{"compound": "NH4In2I3", "space_group": "Amm2", "method": "rev-vdW-DF2", "theoretical minimum direct band gap [eV]": 1.61}
{"compound": "CaCu2Al2", "space_group": "I4/mmm", "method": "DFT (r2SCAN)", "bulk resistivity at room temperature [μΩ·cm]": 9}